r2SCAN molecular dynamics predicts that the recoil ejection of HfCl from the surface of initially bare amorphous HfO<sub>2</sub>, with O replaced by 2 Cl at 0.8 per nm² (kick along the outward normal to the group HfCl as a whole with ligands that it shared with its neighbours, which has 5 Hf-O and 1 Cl-Hf bonds to the surface and whose Hf lies 1.50 Å below the highest atom, 1.19 nm² cell at 0 K, one trajectory after a recoil of 20.46 eV, the departing fragment being the kicked atoms with any ligands that hung on them, less any that have broken away) (remark: a learned potential made the glass) has a decelerating force on the departing fragment at 13.7 fs of 5.49 eV/Å, a decelerating force on the departing fragment at 25.08 fs of 5.01 eV/Å, a decelerating force on the departing fragment at 39.47 fs of 4.50 eV/Å, a decelerating force on the departing fragment at 53.89 fs of 3.06 eV/Å, a decelerating force on the departing fragment at 69.73 fs of 4.77 eV/Å and a decelerating force on the departing fragment at 89.2 fs of 6.54 eV/Å.